Compound, Method, Remark, Segregation energy from its most stable site in bulk Ru (negative if bound) [eV]
W diffusion along the (21-31) twin boundary in hcp Ru, PBEsol, the same calculation in r2SCAN missed its lab check, -0.27